First-principles data

With rev-vdW-DF2, we obtain for CaCu₂Al(112̄0) surface (R3m, no. 160) (4.2 Å film) a DOS near EF (about ±0.2 eV) of 0.824 states/eV per atom.

Calculations on Mn₂Fe₅(001) surface (P1̄, no. 2) (12.3 Å film) with HSE12s yield a DOS near EF (about ±0.2 eV) of 0.337 states/eV per atom and a highest spin magnetic moment among all atomic sites of 4.380 μB.

With r2SCAN+rVV10, we obtain for MnRhNiGa(110) surface (F4̄3m, no. 216) (8.3 Å film) a DOS near EF (about ±0.2 eV) of 0.537 states/eV per atom, a spin polarization around the Fermi energy of -2.17 % and a highest spin magnetic moment among all atomic sites of 4.166 μB.

Calculations on Y₆Au₅Sn(010) surface (Cmmm, no. 65) (22.8 Å film) with DFT-HSE06 yield a DOS near EF (about ±0.2 eV) of 0.483 states/eV per atom.

Calculations on the (11-20) surface of δ-Pd2Al3 (P-3m1) (8.4 Å film) with DFT-PBEsol (remark: doubtful: the k-mesh, or the interpolation on it, may be too coarse) yield a DOS near EF (about ±0.2 eV) of 0.391 states/eV per atom.

With DFT-r2SCAN, we obtain for Cu₂SiSe₄(101) surface (I4̄2m, no. 121) (18.9 Å film) a DOS near EF (about ±0.2 eV) of 0.748 states/eV per atom.

Calculations on a 2D sheet of HfSbSe₄ (C2/m, no. 12) (1 layer) with DFT-r2SCAN yield a DOS near EF (about ±0.2 eV) of 0.341 states/eV per atom.

Calculations on SrCa₂Al (P4/mmm, no. 123) with vdW-DF3-opt2 yield a DOS near EF (about ±0.2 eV) of 0.956 states/eV per atom and an average electron speed at the Fermi level of 3.664 10⁵ m/s.

With DFT-r2SCAN, we obtain for the (111) surface of L12 TiAl3 (Pm-3m) (4.6 Å film) (remark: doubtful: the average over energy may be far from the value at the Fermi level itself, and can even change the other way) a DOS near EF (about ±0.2 eV) of 0.625 states/eV per atom.

With DFT-HSE06, we obtain for orthorhombic RuB₂(110) surface (9.7 Å film) a DOS near EF (about ±0.2 eV) of 0.221 states/eV per atom.

Calculations on the (10-10) surface of TiMoSi (P-62m) (11.9 Å film) with HSE12s yield a DOS near EF (about ±0.2 eV) of 0.522 states/eV per atom.

Calculations on CaBi(110) surface (P4/mmm, no. 123) (10.5 Å film) with WC (remark: doubtful) yield a DOS near EF (about ±0.2 eV) of 0.320 states/eV per atom.